First-principles data

Calculations on Te_Ge in diamond-cubic Ge (neutral, 1e20 defects/cm³) with HSE06 (partly with r2SCAN force constants) + T-matrix and Boltzmann transport (remark: the same calculation in r2SCAN missed its lab check; from a small supercell, whose images affect the defect strongly; the force constants are rough) yield a decrease in the lattice contribution to the thermal conductivity at 300 K of 40 % and an extra thermal resistivity at T = 300 K of 10 m K/kW.

With PBEsol (partly with r2SCAN force constants) + T-matrix and Boltzmann transport, we obtain for Ta_i in wurtzite GaN (space group P63mc) (charge +3, no free-carrier scattering, 1e20 defects/cm³, averaged over directions) (remark: the same calculation in r2SCAN missed its lab check on dopants that give free carriers; the defect's scattering is probably a little low; rough, as a distortion around the defect is nearly unstable) a decrease in the lattice contribution to the thermal conductivity at 300 K of 82 % and an extra thermal resistivity at T = 300 K of 20 m K/kW.

Calculations on Mn_Si in 4H-SiC (space group P63mc) (4H polytype, quasi-cubic (k) Si site, charge -1, 4 unpaired electrons, no free-carrier scattering, 1e20 defects/cm³, averaged over directions) with HSE06 (partly with r2SCAN force constants) + T-matrix and Boltzmann transport (remark: the same calculation in r2SCAN missed its lab check on dopants that give free carriers; the defect's scattering is probably a little low; leaves out scattering by the defect's spin or reorientation; rough, as its electronic state depends on the k-points) yield a decrease in the lattice contribution to the thermal conductivity at 300 K of 62 % and an extra thermal resistivity at T = 300 K of 3.5 m K/kW.

With HSE06 (partly with r2SCAN force constants) + T-matrix and Boltzmann transport, we obtain for Cr_i in zinc-blende GeSi (ordered model, charge +1, 5 unpaired electrons, no free-carrier scattering, 1e20 defects/cm³) (remark: the same calculation in r2SCAN missed its lab check on dopants that give free carriers; leaves out scattering by the defect's spin or reorientation; the real, disordered material conducts heat much less well) a decrease in the lattice contribution to the thermal conductivity at 300 K of 50 % and an extra thermal resistivity at T = 300 K of 7.7 m K/kW.

Calculations on Sr_In in zinc-blende InP (charge -1, no free-carrier scattering, 1e20 defects/cm³) with r2SCAN + T-matrix and Boltzmann transport (remark: this method missed its lab check on dopants that give free carriers; the defect's scattering is probably a little low) yield a decrease in the lattice contribution to the thermal conductivity at 300 K of 67 % and an extra thermal resistivity at T = 300 K of 32 m K/kW.